[PW6B95-D3(BJ)//ωB97X-D3(BJ)] reaction of WH(CH3)5 with H2 to form WH2(CH3)4 and CH4 in the gas phase (remark: the same calculation in ωB97M-V missed its lab check on activation energies): activation enthalpy at 298 K relative to the separated reactants on the singlet surface = 31.1 kJ/mol
[HSE06] β-Ga2O3, vanadium replacing gallium, charge +1, spin 1/2, on the Ga site with 6 O at a mean 2.00 Å, about Cs symmetry, nucleus: Ga with 4 O at 1.82 to 1.89 Å, 3.34 Å from the atom with the most spin, mean of 2 alike (remark: the isotropic part lacks core polarization): smallest-magnitude principal value of the ⁶⁹Ga hyperfine tensor = 4.87 MHz, middle principal value of A(⁶⁹Ga) by magnitude = 5.15 MHz, principal value of A(⁶⁹Ga) with the greatest magnitude = 6.20 MHz
[r2SCAN on HSE06 geometries] θ-Al2O3, complex formed by gallium replacing aluminum and hafnium replacing aluminum, charge 0, spin 1/2, on the Al site with 4 O at a mean 1.77 Å and the Al site with 6 O at a mean 1.93 Å, about C1 symmetry, nucleus: O with 1 Al at 1.79 Å, 1 Ga at 1.87 Å and 1 Hf at 2.02 Å, 2.02 Å from the atom with the most spin (remark: this charge is never the stable one): ¹⁷O quadrupole coupling constant = -2.29 MHz, net unpaired spin inside the atomic Voronoi polyhedron = 0.107 electrons
[transition-state theory with Eckart tunneling on CCSD(T)//ωB97X-D3(BJ)] the gas-phase oxidative addition Rh(CH2CHCH2)(CO) + N2H4 → Rh(CH2CHCH2)(NH2)2(CO) (remark: the same calculation in ωB97M-V missed its lab check on rates; spin-contaminated; may be far slower at low pressure; its basis overbinds saddles with such heavy atoms, so the barrier is probably too low): log₁₀ of the second-order rate constant (cm³ molecule⁻¹ s⁻¹) in the infinite-pressure limit at 100 °C = -20.3, log₁₀ of the second-order rate constant (cm³ molecule⁻¹ s⁻¹) in the infinite-pressure limit at 200 °C = -19.1, log₁₀ of the second-order rate constant (cm³ molecule⁻¹ s⁻¹) in the infinite-pressure limit at 300 °C = -18.3, log₁₀ of the second-order rate constant (cm³ molecule⁻¹ s⁻¹) in the infinite-pressure limit at 400 °C = -17.6
[RPBE on rescaled rev-vdW-DF2 geometries] Nb(110) with subsurface interstitial F, 1.6 F atoms/nm², most stable site up to 2.15 Å deep (remark: the same calculation in rev-vdW-DF2 missed its lab check on pure metals): F absorption energy relative to gas-phase HF − ½ H2 (negative = exothermic) = 2.09 eV, energy with respect to surface-adsorbed F = 3.80 eV
[HISS] O_i near the SiO2/Si0.5Ge0.5(001) interface, Si0.5Ge0.5 strained to Si, 0.9 Å into the Si0.5Ge0.5 from interface 2, bonded to 1 Ge + 1 Si at charge 0, bonded to 2 Si at charge -2 (remark: one site in one model; its rebonding leaves an atom further out short of a bond; its depth differs with its charge; the same calculation in HSE06 missed its lab check): Hubbard U of the defect level, U_eff, with q = -1 as the middle charge state = -0.98 eV
[PBEsol on HSE06 geometries] monoclinic HfO2 (P21/c), Mg on Hf's site next to interstitial Li, charge 0, spin 1/2, about C1 symmetry (remark: this charge is never the stable one): total spin-up minus spin-down population of the Hf atoms = -0.03 electrons, total spin-up minus spin-down population of the Li atoms = 0.00 electrons, total spin-up minus spin-down population of the Mg atoms = 0.00 electrons, total spin-up minus spin-down population of the O atoms = 1.04 electrons
[HSE06 on r2SCAN geometries] amorphous Ga-Zn oxide (Ga:Zn = 2:1), Ga atom (neighbours O at 1.86, 1.87 and 1.98 Å; H at 1.54 Å; nearest metal Ga at 2.83 Å; 1.54 Å from the defect) at interstitial H (charge -1; as H on metal; nearest metals Ga at 1.5 Å, Ga at 3.3 Å, Zn at 3.3 Å, Ga at 3.3 Å and Ga at 3.4 Å) (remark: such values missed their lab check; a learned potential made the glass; usually not the lowest form at this charge; includes a lasting rearrangement of the glass): C_Q (e²qQ/h) of ⁷¹Ga = -33.9 MHz, ηQ = 0.81
[HSE06] wurtzite BeO, bromine replacing oxygen, with the pure elements as reservoirs (remark: not checked against measurements): defect formation energy at mid-gap = 8.52 eV, ground-state defect charge for EF − EV = Eg/2 = 1 e, defect formation energy ΔHD,q (q = +1, EF = EV) = 3.74 eV, defect formation energy ΔHD,q (q = -1, EF = EV) = 20.23 eV
[r2SCAN-D4/SMD//B3LYP-D4] the aqueous cleavage of the B-N bond of B(NH2)(OH)-NHB(NH2)2 (a cluster model of boron nitride) by water (helped by H3PO4), 3 further explicit waters, etchant at 1 mol/L, associative path (remark: this method missed its lab check): free energy of the product complex with respect to the isolated reactants at 25 °C = -65.0 kJ/mol
[r²SCAN] amorphous In-Zn mixed oxide with a molar In-to-Zn ratio of 1:3, Zn atom (bonded to 4 O; 3.32 Å from the defect) at interstitial H (charge +1; as a hydroxyl; nearest metals Zn at 2.4 Å, Zn at 2.5 Å, Zn at 2.7 Å, In at 2.8 Å and Zn at 3.0 Å) (remark: such values missed their lab check; a learned potential made the glass): ⁶⁷Zn NMR quadrupolar coupling parameter C_Q = -11.7 MHz, ηQ = 0.84
[LAK with a full core hole on r2SCAN geometries] amorphous In-Ga oxide (In:Ga = 1:2), O atom (of those within 4 Å) whose 1s level changes most at an O vacancy (charge 0) (remark: such values missed their lab check; a learned potential made the glass; some sites may ionize in a larger cell; some sites include a lasting rearrangement of the glass): average shift in the center of gravity of the O K-edge absorption relative to the same atom without the defect (3 sites with 2 In and 2 Ga nearest neighbors) = -0.26 eV, average shift in the center of gravity of the O K-edge absorption relative to the same atom without the defect (14 sites with 1 In and 2 Ga nearest neighbors) = -0.06 eV
[PBE0-D3(BJ)/SMD//B3LYP-D4] SiF3–NHSi(CH3)3 + H3O⁺(aq) (Si–N acid hydrolysis, SiCN cluster model), 3 further explicit waters, etchant at 1 mol/L, associative path (remark: this method missed its lab check; the change with temperature is unreliable; probably too high, as the hydronium must stay beside the bond; ωB97M-V's Si-N barriers are far below those from measured etch rates): log10 of the per-bond transition state theory rate in s⁻¹ at 80 °C in 1 M etchant = 3.4, log10 of the per-bond transition state theory rate in s⁻¹ at 160 °C in 1 M etchant = 3.3
[DD-RSH-CAM] HfZrO4 (Cmmm, no. 65), cerium replacing hafnium (remark: less sure for a partly filled d or f shell; not checked against measurements): acceptor ionization energy (0/-1) = 4.16 eV, transition level ε(0/-1) measured down from the CBM = 2.36 eV
[ωB97M-V/SMD//B3LYP-D4 with no outer waters] [AsO2(H3SiO4)2]− in water, tetrahedral, singlet, ligand bound by 2 O, protonated at O ×6; ligand, in any protonation state: silicate: q_IAO(As) = 2.13 e, average charge of one H3SiO4 ligand from intrinsic atomic orbital analysis = -0.54 e, average IAO charge per oxo ligand = -1.03 e, charge of the most positive hydrogen atom in the intrinsic atomic orbital basis = 0.433 e
[r²SCAN] WSi2 (I4/mmm, no. 139), one P atom captured by the W monovacancy, P next to 7 Si and 1 W, including the vacancy's formation, P taken from PH3 with release of H2, removed W referred to the pure element (remark: not checked against measurements; vacancy energies converge slowly with the cell's size in this crystal): solution energy without ZPE correction = 5.45 eV, heat of solution with zero-point correction = 5.26 eV